When Ga$_{2}$SeS (R3m, no. 160) (+2% biaxial strain in the (0001) plane, other dimensions held) is calculated with r²SCAN+D3(BJ), the average nearest-neighbor distance ⟨d$_{NN}$⟩ is 2.412 Å, the shortest Se–neighbor distance in the first coordination shell is 2.451 Å and the maximum first-shell bond length around selenium is 2.451 Å.
We ran GGA-PBEsol on CuCeGe (P6$_{3}$/mmc, no. 194) (+1.6% biaxial strain in the (0001) plane, other dimensions held) and found that its average nearest-neighbor distance ⟨d$_{NN}$⟩ is 2.685 Å, its shortest Ce–neighbor distance in the first coordination shell is 3.128 Å and its maximum first-shell bond length around cerium is 3.128 Å.